r²SCAN+rVV10 gives a 3-atom Rh cluster on hydroxylated monoclinic HfO$_2$(-111), with 2.3 terminal OH and 2.3 bridging OH per nm² (lowest heaped or upright form) a minimum Rh-Rh interatomic distance in the cluster of 2.30 Å, a nearest-neighbor distance to a surface O atom of 2.16 Å, a Bader net charge on the supported cluster (positive = electron-deficient) of 0.13 e, a net spin magnetization of the cluster by Hirshfeld partitioning of 2.9 μ_B and an E$_{adh}$ (vs. isolated cluster at its as-adsorbed geometry, positive if bound) of 3.77 eV.